LaRhSn3 intermetallic (space group #107) by revTPSS => formation energy -0.7 eV per atom
TaNb2Ag6In3 intermetallic (space group #65) by PET-OMAD-S (machine-learned potential) (remark: doubtful: the cell isn't fully relaxed) => formation energy 0.2 eV per atom